First-principles data

r2SCAN gives PtZn3 (space group Pm-3m) (species: H2S) an energy given off on taking up H2S of 1.46 eV per molecule and a mass that the first step takes up as H2S of 8.7 %.